1. gaseous SiBr2I2, 10 Pa in 100 Pa of N2: unimolecular rate theory on r2SCAN-D4//PBE0-D3(BJ) (remark: the same calculation in ωB97M-V missed its lab check on main-group rates) decadic logarithm of the maximum total rate coefficient for single-step unimolecular decomposition in s⁻¹ at 100 °C -20.3, decadic logarithm of the maximum total rate coefficient for single-step unimolecular decomposition in s⁻¹ at 200 °C -13.1, decadic logarithm of the maximum total rate coefficient for single-step unimolecular decomposition in s⁻¹ at 300 °C -8.5, decadic logarithm of the maximum total rate coefficient for single-step unimolecular decomposition in s⁻¹ at 400 °C -5.4, conservative (lower-bound) decomposition temperature, total one-step unimolecular rate of 0.01 s⁻¹ 565 °C
2. gaseous cyclo[C(C(CH2)(CH3))CHCHC(CH3)CHCH], 10 Pa in 100 Pa of N2: unimolecular rate theory on ωB97M-V//PBE0-D3(BJ) (remark: this method missed its lab check on main-group rates; faster routes may be missing) decadic logarithm of the maximum total rate coefficient for single-step unimolecular decomposition in s⁻¹ at 100 °C -35.0, decadic logarithm of the maximum total rate coefficient for single-step unimolecular decomposition in s⁻¹ at 200 °C -24.1, decadic logarithm of the maximum total rate coefficient for single-step unimolecular decomposition in s⁻¹ at 300 °C -16.9, decadic logarithm of the maximum total rate coefficient for single-step unimolecular decomposition in s⁻¹ at 400 °C -11.9, conservative (lower-bound) decomposition temperature, total one-step unimolecular rate of 0.01 s⁻¹ 745 °C
3. gaseous AlFI2, 10 Pa in 100 Pa of N2: unimolecular rate theory on PBE0-D3(BJ) (remark: the same calculation in ωB97M-V missed its lab check on main-group rates) decadic logarithm of the maximum total rate coefficient for single-step unimolecular decomposition in s⁻¹ at 100 °C -30.9, decadic logarithm of the maximum total rate coefficient for single-step unimolecular decomposition in s⁻¹ at 200 °C -21.8, decadic logarithm of the maximum total rate coefficient for single-step unimolecular decomposition in s⁻¹ at 300 °C -16.0, decadic logarithm of the maximum total rate coefficient for single-step unimolecular decomposition in s⁻¹ at 400 °C -11.9
4. gaseous CoH(PF3)4, 10 Pa in 100 Pa of N2: unimolecular rate theory on CCSD(T)//PBE0-D3(BJ) (remark: the same calculation in ωB97M-V missed its lab check on main-group rates) decadic logarithm of the maximum total rate coefficient for single-step unimolecular decomposition in s⁻¹ at 100 °C -8.2, decadic logarithm of the maximum total rate coefficient for single-step unimolecular decomposition in s⁻¹ at 200 °C -2.1, decadic logarithm of the maximum total rate coefficient for single-step unimolecular decomposition in s⁻¹ at 300 °C 1.9, decadic logarithm of the maximum total rate coefficient for single-step unimolecular decomposition in s⁻¹ at 400 °C 4.6, conservative (lower-bound) decomposition temperature, total one-step unimolecular rate of 0.01 s⁻¹ 205 °C
5. gaseous Al(acac)I2, 10 Pa in 100 Pa of N2, acac: acetylacetonate: unimolecular rate theory on r2SCAN-D4//PBE0-D3(BJ) (remark: the same calculation in ωB97M-V missed its lab check on main-group rates; faster routes may be missing) decadic logarithm of the maximum total rate coefficient for single-step unimolecular decomposition in s⁻¹ at 100 °C -27.7, decadic logarithm of the maximum total rate coefficient for single-step unimolecular decomposition in s⁻¹ at 200 °C -17.3, decadic logarithm of the maximum total rate coefficient for single-step unimolecular decomposition in s⁻¹ at 300 °C -10.8, decadic logarithm of the maximum total rate coefficient for single-step unimolecular decomposition in s⁻¹ at 400 °C -7.1, conservative (lower-bound) decomposition temperature, total one-step unimolecular rate of 0.01 s⁻¹ 605 °C
6. gaseous CuO, 10 Pa in 100 Pa of N2: unimolecular rate theory on ωB97M(2)//PBE0-D3(BJ) (remark: the same calculation in ωB97M-V missed its lab check on main-group rates) decadic logarithm of the maximum total rate coefficient for single-step unimolecular decomposition in s⁻¹ at 100 °C -32.3, decadic logarithm of the maximum total rate coefficient for single-step unimolecular decomposition in s⁻¹ at 200 °C -24.0, decadic logarithm of the maximum total rate coefficient for single-step unimolecular decomposition in s⁻¹ at 300 °C -18.7, decadic logarithm of the maximum total rate coefficient for single-step unimolecular decomposition in s⁻¹ at 400 °C -14.9
7. gaseous Al(CH3)F2, 10 Pa in 100 Pa of N2: unimolecular rate theory on r2SCAN-D4//PBE0-D3(BJ) (remark: the same calculation in ωB97M-V missed its lab check on main-group rates) decadic logarithm of the maximum total rate coefficient for single-step unimolecular decomposition in s⁻¹ at 100 °C -28.6, decadic logarithm of the maximum total rate coefficient for single-step unimolecular decomposition in s⁻¹ at 200 °C -19.0, decadic logarithm of the maximum total rate coefficient for single-step unimolecular decomposition in s⁻¹ at 300 °C -12.9, decadic logarithm of the maximum total rate coefficient for single-step unimolecular decomposition in s⁻¹ at 400 °C -8.8, conservative (lower-bound) decomposition temperature, total one-step unimolecular rate of 0.01 s⁻¹ 690 °C
8. gaseous WF3, 10 Pa in 100 Pa of N2: unimolecular rate theory on r2SCAN-D4//PBE0-D3(BJ) (remark: the same calculation in ωB97M-V missed its lab check on main-group rates; the program warned about an electronic state; spin-orbit coupling is treated only roughly; a ground state's spin is unsure) decadic logarithm of the maximum total rate coefficient for single-step unimolecular decomposition in s⁻¹ at 100 °C -65.5, decadic logarithm of the maximum total rate coefficient for single-step unimolecular decomposition in s⁻¹ at 200 °C -48.8, decadic logarithm of the maximum total rate coefficient for single-step unimolecular decomposition in s⁻¹ at 300 °C -38.0, decadic logarithm of the maximum total rate coefficient for single-step unimolecular decomposition in s⁻¹ at 400 °C -30.5
9. gaseous MoCl4, 10 Pa in 100 Pa of N2: unimolecular rate theory on CCSD(T)//PBE0-D3(BJ) (remark: the same calculation in ωB97M-V missed its lab check on main-group rates) decadic logarithm of the maximum total rate coefficient for single-step unimolecular decomposition in s⁻¹ at 100 °C -27.8, decadic logarithm of the maximum total rate coefficient for single-step unimolecular decomposition in s⁻¹ at 200 °C -18.7, decadic logarithm of the maximum total rate coefficient for single-step unimolecular decomposition in s⁻¹ at 300 °C -13.0, decadic logarithm of the maximum total rate coefficient for single-step unimolecular decomposition in s⁻¹ at 400 °C -9.2, conservative (lower-bound) decomposition temperature, total one-step unimolecular rate of 0.01 s⁻¹ 745 °C
10. gaseous Cu(P(CH3)3)(acac), 10 Pa in 100 Pa of N2, acac: acetylacetonate: unimolecular rate theory on CCSD(T)//PBE0-D3(BJ) (remark: the same calculation in ωB97M-V missed its lab check on main-group rates) decadic logarithm of the maximum total rate coefficient for single-step unimolecular decomposition in s⁻¹ at 100 °C -6.8, decadic logarithm of the maximum total rate coefficient for single-step unimolecular decomposition in s⁻¹ at 200 °C -1.6, decadic logarithm of the maximum total rate coefficient for single-step unimolecular decomposition in s⁻¹ at 300 °C 1.8, decadic logarithm of the maximum total rate coefficient for single-step unimolecular decomposition in s⁻¹ at 400 °C 4.1, conservative (lower-bound) decomposition temperature, total one-step unimolecular rate of 0.01 s⁻¹ 190 °C
11. gaseous TiCpCl3, 10 Pa in 100 Pa of N2: unimolecular rate theory on PBE0-D3(BJ) (remark: the same calculation in ωB97M-V missed its lab check on main-group rates) decadic logarithm of the maximum total rate coefficient for single-step unimolecular decomposition in s⁻¹ at 100 °C -22.5, decadic logarithm of the maximum total rate coefficient for single-step unimolecular decomposition in s⁻¹ at 200 °C -13.6, decadic logarithm of the maximum total rate coefficient for single-step unimolecular decomposition in s⁻¹ at 300 °C -7.9, decadic logarithm of the maximum total rate coefficient for single-step unimolecular decomposition in s⁻¹ at 400 °C -3.9, conservative (lower-bound) decomposition temperature, total one-step unimolecular rate of 0.01 s⁻¹ 460 °C
12. gaseous HfCpCl3, 10 Pa in 100 Pa of N2: unimolecular rate theory on PBE0-D3(BJ) (remark: the same calculation in ωB97M-V missed its lab check on main-group rates) decadic logarithm of the maximum total rate coefficient for single-step unimolecular decomposition in s⁻¹ at 100 °C -38.6, decadic logarithm of the maximum total rate coefficient for single-step unimolecular decomposition in s⁻¹ at 200 °C -26.1, decadic logarithm of the maximum total rate coefficient for single-step unimolecular decomposition in s⁻¹ at 300 °C -17.9, decadic logarithm of the maximum total rate coefficient for single-step unimolecular decomposition in s⁻¹ at 400 °C -12.3, conservative (lower-bound) decomposition temperature, total one-step unimolecular rate of 0.01 s⁻¹ 710 °C
13. gaseous TaH3Cp2, 10 Pa in 100 Pa of N2: unimolecular rate theory on ωB97M-V//PBE0-D3(BJ) (remark: this method missed its lab check on main-group rates; the fastest channel needs a change of spin, so may be far slower) decadic logarithm of the maximum total rate coefficient for single-step unimolecular decomposition in s⁻¹ at 100 °C 0.4, decadic logarithm of the maximum total rate coefficient for single-step unimolecular decomposition in s⁻¹ at 200 °C 4.0, decadic logarithm of the maximum total rate coefficient for single-step unimolecular decomposition in s⁻¹ at 300 °C 5.8, decadic logarithm of the maximum total rate coefficient for single-step unimolecular decomposition in s⁻¹ at 400 °C 6.4, conservative (lower-bound) decomposition temperature, total one-step unimolecular rate of 0.01 s⁻¹ 55 °C
14. gaseous SiBr2Cl2, 10 Pa in 100 Pa of N2: unimolecular rate theory on ωB97M-V//PBE0-D3(BJ) (remark: this method missed its lab check on main-group rates) decadic logarithm of the maximum total rate coefficient for single-step unimolecular decomposition in s⁻¹ at 100 °C -35.1, decadic logarithm of the maximum total rate coefficient for single-step unimolecular decomposition in s⁻¹ at 200 °C -24.4, decadic logarithm of the maximum total rate coefficient for single-step unimolecular decomposition in s⁻¹ at 300 °C -17.7, decadic logarithm of the maximum total rate coefficient for single-step unimolecular decomposition in s⁻¹ at 400 °C -13.0
15. gaseous CH3C(O)CHO, 10 Pa in 100 Pa of N2: unimolecular rate theory on r2SCAN-D4//PBE0-D3(BJ) (remark: the same calculation in ωB97M-V missed its lab check on main-group rates; faster routes may be missing) decadic logarithm of the maximum total rate coefficient for single-step unimolecular decomposition in s⁻¹ at 100 °C -20.7, decadic logarithm of the maximum total rate coefficient for single-step unimolecular decomposition in s⁻¹ at 200 °C -12.7, decadic logarithm of the maximum total rate coefficient for single-step unimolecular decomposition in s⁻¹ at 300 °C -7.7, decadic logarithm of the maximum total rate coefficient for single-step unimolecular decomposition in s⁻¹ at 400 °C -4.3, conservative (lower-bound) decomposition temperature, total one-step unimolecular rate of 0.01 s⁻¹ 495 °C
16. gaseous CH3N(CH3)CH2CH2NCH2, 10 Pa in 100 Pa of N2: unimolecular rate theory on CCSD(T)//PBE0-D3(BJ) (remark: the same calculation in ωB97M-V missed its lab check on main-group rates; faster routes may be missing) decadic logarithm of the maximum total rate coefficient for single-step unimolecular decomposition in s⁻¹ at 100 °C -19.5, decadic logarithm of the maximum total rate coefficient for single-step unimolecular decomposition in s⁻¹ at 200 °C -11.8, decadic logarithm of the maximum total rate coefficient for single-step unimolecular decomposition in s⁻¹ at 300 °C -6.3, decadic logarithm of the maximum total rate coefficient for single-step unimolecular decomposition in s⁻¹ at 400 °C -2.3, conservative (lower-bound) decomposition temperature, total one-step unimolecular rate of 0.01 s⁻¹ 410 °C
17. gaseous Rh(hfac)(CO)2, 10 Pa in 100 Pa of N2, hfac: hexafluoroacetylacetonate: unimolecular rate theory on CCSD(T)//PBE0-D3(BJ) (remark: the same calculation in ωB97M-V missed its lab check on main-group rates) decadic logarithm of the maximum total rate coefficient for single-step unimolecular decomposition in s⁻¹ at 100 °C -12.4, decadic logarithm of the maximum total rate coefficient for single-step unimolecular decomposition in s⁻¹ at 200 °C -5.9, decadic logarithm of the maximum total rate coefficient for single-step unimolecular decomposition in s⁻¹ at 300 °C -1.6, decadic logarithm of the maximum total rate coefficient for single-step unimolecular decomposition in s⁻¹ at 400 °C 1.3, conservative (lower-bound) decomposition temperature, total one-step unimolecular rate of 0.01 s⁻¹ 290 °C
18. gaseous MoF3, 10 Pa in 100 Pa of N2: unimolecular rate theory on CCSD(T)//PBE0-D3(BJ) (remark: the same calculation in ωB97M-V missed its lab check on main-group rates) decadic logarithm of the maximum total rate coefficient for single-step unimolecular decomposition in s⁻¹ at 100 °C -58.2, decadic logarithm of the maximum total rate coefficient for single-step unimolecular decomposition in s⁻¹ at 200 °C -43.2, decadic logarithm of the maximum total rate coefficient for single-step unimolecular decomposition in s⁻¹ at 300 °C -33.4, decadic logarithm of the maximum total rate coefficient for single-step unimolecular decomposition in s⁻¹ at 400 °C -26.6
19. gaseous SiFI3, 10 Pa in 100 Pa of N2: unimolecular rate theory on ωB97M-V//PBE0-D3(BJ) (remark: this method missed its lab check on main-group rates) decadic logarithm of the maximum total rate coefficient for single-step unimolecular decomposition in s⁻¹ at 100 °C -23.0, decadic logarithm of the maximum total rate coefficient for single-step unimolecular decomposition in s⁻¹ at 200 °C -15.2, decadic logarithm of the maximum total rate coefficient for single-step unimolecular decomposition in s⁻¹ at 300 °C -10.3, decadic logarithm of the maximum total rate coefficient for single-step unimolecular decomposition in s⁻¹ at 400 °C -6.9, conservative (lower-bound) decomposition temperature, total one-step unimolecular rate of 0.01 s⁻¹ 635 °C
20. gaseous chd, 10 Pa in 100 Pa of N2, chd: 1,3-cyclohexadiene: unimolecular rate theory on ωB97M-V//PBE0-D3(BJ) (remark: this method missed its lab check on main-group rates; faster routes may be missing) decadic logarithm of the maximum total rate coefficient for single-step unimolecular decomposition in s⁻¹ at 100 °C -27.2, decadic logarithm of the maximum total rate coefficient for single-step unimolecular decomposition in s⁻¹ at 200 °C -17.9, decadic logarithm of the maximum total rate coefficient for single-step unimolecular decomposition in s⁻¹ at 300 °C -11.9, decadic logarithm of the maximum total rate coefficient for single-step unimolecular decomposition in s⁻¹ at 400 °C -7.6, conservative (lower-bound) decomposition temperature, total one-step unimolecular rate of 0.01 s⁻¹ 600 °C
21. gaseous ZrI3, 10 Pa in 100 Pa of N2: unimolecular rate theory on PBE0-D3(BJ) (remark: the same calculation in ωB97M-V missed its lab check on main-group rates; a ground state's spin is unsure) decadic logarithm of the maximum total rate coefficient for single-step unimolecular decomposition in s⁻¹ at 100 °C -35.2, decadic logarithm of the maximum total rate coefficient for single-step unimolecular decomposition in s⁻¹ at 200 °C -25.1, decadic logarithm of the maximum total rate coefficient for single-step unimolecular decomposition in s⁻¹ at 300 °C -18.7, decadic logarithm of the maximum total rate coefficient for single-step unimolecular decomposition in s⁻¹ at 400 °C -14.2
22. gaseous Sc(Me-amd)Cp2, 10 Pa in 100 Pa of N2, Me-amd: N,N'-dimethylacetamidinate: unimolecular rate theory on r2SCAN-D4//PBE0-D3(BJ) (remark: the same calculation in ωB97M-V missed its lab check on main-group rates; faster routes may be missing) decadic logarithm of the maximum total rate coefficient for single-step unimolecular decomposition in s⁻¹ at 100 °C -20.2, decadic logarithm of the maximum total rate coefficient for single-step unimolecular decomposition in s⁻¹ at 200 °C -12.3, decadic logarithm of the maximum total rate coefficient for single-step unimolecular decomposition in s⁻¹ at 300 °C -7.7, decadic logarithm of the maximum total rate coefficient for single-step unimolecular decomposition in s⁻¹ at 400 °C -4.3, conservative (lower-bound) decomposition temperature, total one-step unimolecular rate of 0.01 s⁻¹ 500 °C
23. gaseous CH3C(CH2)NCH2, 10 Pa in 100 Pa of N2: unimolecular rate theory on ωB97M-V//PBE0-D3(BJ) (remark: this method missed its lab check on main-group rates; faster routes may be missing) decadic logarithm of the maximum total rate coefficient for single-step unimolecular decomposition in s⁻¹ at 100 °C -30.4, decadic logarithm of the maximum total rate coefficient for single-step unimolecular decomposition in s⁻¹ at 200 °C -19.8, decadic logarithm of the maximum total rate coefficient for single-step unimolecular decomposition in s⁻¹ at 300 °C -13.0, decadic logarithm of the maximum total rate coefficient for single-step unimolecular decomposition in s⁻¹ at 400 °C -8.2, conservative (lower-bound) decomposition temperature, total one-step unimolecular rate of 0.01 s⁻¹ 600 °C
24. gaseous Rh(C2H4)2Cp, 10 Pa in 100 Pa of N2: unimolecular rate theory on ωB97M(2)//PBE0-D3(BJ) (remark: the same calculation in ωB97M-V missed its lab check on main-group rates) decadic logarithm of the maximum total rate coefficient for single-step unimolecular decomposition in s⁻¹ at 100 °C -7.1, decadic logarithm of the maximum total rate coefficient for single-step unimolecular decomposition in s⁻¹ at 200 °C -1.7, decadic logarithm of the maximum total rate coefficient for single-step unimolecular decomposition in s⁻¹ at 300 °C 1.7, decadic logarithm of the maximum total rate coefficient for single-step unimolecular decomposition in s⁻¹ at 400 °C 4.1, conservative (lower-bound) decomposition temperature, total one-step unimolecular rate of 0.01 s⁻¹ 195 °C
25. gaseous CH3, 10 Pa in 100 Pa of N2: unimolecular rate theory on ωB97M-V//PBE0-D3(BJ) (remark: this method missed its lab check on main-group rates) decadic logarithm of the maximum total rate coefficient for single-step unimolecular decomposition in s⁻¹ at 100 °C -52.8, decadic logarithm of the maximum total rate coefficient for single-step unimolecular decomposition in s⁻¹ at 200 °C -39.3, decadic logarithm of the maximum total rate coefficient for single-step unimolecular decomposition in s⁻¹ at 300 °C -30.5, decadic logarithm of the maximum total rate coefficient for single-step unimolecular decomposition in s⁻¹ at 400 °C -24.3
26. gaseous Ni(CH2CHCH2)2, 10 Pa in 100 Pa of N2: unimolecular rate theory on r2SCAN-D4//PBE0-D3(BJ) (remark: the same calculation in ωB97M-V missed its lab check on main-group rates; the fastest channel needs a change of spin, so may be far slower) decadic logarithm of the maximum total rate coefficient for single-step unimolecular decomposition in s⁻¹ at 100 °C -29.0, decadic logarithm of the maximum total rate coefficient for single-step unimolecular decomposition in s⁻¹ at 200 °C -18.6, decadic logarithm of the maximum total rate coefficient for single-step unimolecular decomposition in s⁻¹ at 300 °C -11.8, decadic logarithm of the maximum total rate coefficient for single-step unimolecular decomposition in s⁻¹ at 400 °C -7.1, conservative (lower-bound) decomposition temperature, total one-step unimolecular rate of 0.01 s⁻¹ 555 °C
27. gaseous cyclo[CH2CHCHCH2CHCHCHCH], 10 Pa in 100 Pa of N2: unimolecular rate theory on PBE0-D3(BJ) (remark: the same calculation in ωB97M-V missed its lab check on main-group rates; faster routes may be missing) decadic logarithm of the maximum total rate coefficient for single-step unimolecular decomposition in s⁻¹ at 100 °C -23.4, decadic logarithm of the maximum total rate coefficient for single-step unimolecular decomposition in s⁻¹ at 200 °C -14.9, decadic logarithm of the maximum total rate coefficient for single-step unimolecular decomposition in s⁻¹ at 300 °C -9.3, decadic logarithm of the maximum total rate coefficient for single-step unimolecular decomposition in s⁻¹ at 400 °C -5.4, conservative (lower-bound) decomposition temperature, total one-step unimolecular rate of 0.01 s⁻¹ 520 °C
28. gaseous ZnF2, 10 Pa in 100 Pa of N2: unimolecular rate theory on r2SCAN-D4//PBE0-D3(BJ) (remark: the same calculation in ωB97M-V missed its lab check on main-group rates) decadic logarithm of the maximum total rate coefficient for single-step unimolecular decomposition in s⁻¹ at 100 °C -57.2, decadic logarithm of the maximum total rate coefficient for single-step unimolecular decomposition in s⁻¹ at 200 °C -42.8, decadic logarithm of the maximum total rate coefficient for single-step unimolecular decomposition in s⁻¹ at 300 °C -33.5, decadic logarithm of the maximum total rate coefficient for single-step unimolecular decomposition in s⁻¹ at 400 °C -27.0
29. gaseous cyclo[CHCHCHCHCHCHCHCH], 10 Pa in 100 Pa of N2: unimolecular rate theory on r2SCAN-D4//PBE0-D3(BJ) (remark: the same calculation in ωB97M-V missed its lab check on main-group rates; faster routes may be missing) decadic logarithm of the maximum total rate coefficient for single-step unimolecular decomposition in s⁻¹ at 100 °C -33.6, decadic logarithm of the maximum total rate coefficient for single-step unimolecular decomposition in s⁻¹ at 200 °C -22.8, decadic logarithm of the maximum total rate coefficient for single-step unimolecular decomposition in s⁻¹ at 300 °C -15.7, decadic logarithm of the maximum total rate coefficient for single-step unimolecular decomposition in s⁻¹ at 400 °C -10.7, conservative (lower-bound) decomposition temperature, total one-step unimolecular rate of 0.01 s⁻¹ 695 °C
30. gaseous CF2CCHCCF, 10 Pa in 100 Pa of N2: unimolecular rate theory on ωB97M(2)//PBE0-D3(BJ) (remark: the same calculation in ωB97M-V missed its lab check on main-group rates; faster routes may be missing) decadic logarithm of the maximum total rate coefficient for single-step unimolecular decomposition in s⁻¹ at 100 °C -31.7, decadic logarithm of the maximum total rate coefficient for single-step unimolecular decomposition in s⁻¹ at 200 °C -21.4, decadic logarithm of the maximum total rate coefficient for single-step unimolecular decomposition in s⁻¹ at 300 °C -14.7, decadic logarithm of the maximum total rate coefficient for single-step unimolecular decomposition in s⁻¹ at 400 °C -9.9, conservative (lower-bound) decomposition temperature, total one-step unimolecular rate of 0.01 s⁻¹ 675 °C
31. gaseous CH3N(CH3)CCH, 10 Pa in 100 Pa of N2: unimolecular rate theory on PBE0-D3(BJ) (remark: the same calculation in ωB97M-V missed its lab check on main-group rates; faster routes may be missing) decadic logarithm of the maximum total rate coefficient for single-step unimolecular decomposition in s⁻¹ at 100 °C -18.1, decadic logarithm of the maximum total rate coefficient for single-step unimolecular decomposition in s⁻¹ at 200 °C -10.3, decadic logarithm of the maximum total rate coefficient for single-step unimolecular decomposition in s⁻¹ at 300 °C -5.3, decadic logarithm of the maximum total rate coefficient for single-step unimolecular decomposition in s⁻¹ at 400 °C -1.9, conservative (lower-bound) decomposition temperature, total one-step unimolecular rate of 0.01 s⁻¹ 395 °C
32. gaseous MoOF2, 10 Pa in 100 Pa of N2: unimolecular rate theory on r2SCAN-D4//PBE0-D3(BJ) (remark: the same calculation in ωB97M-V missed its lab check on main-group rates) decadic logarithm of the maximum total rate coefficient for single-step unimolecular decomposition in s⁻¹ at 100 °C -61.6, decadic logarithm of the maximum total rate coefficient for single-step unimolecular decomposition in s⁻¹ at 200 °C -45.8, decadic logarithm of the maximum total rate coefficient for single-step unimolecular decomposition in s⁻¹ at 300 °C -35.6, decadic logarithm of the maximum total rate coefficient for single-step unimolecular decomposition in s⁻¹ at 400 °C -28.5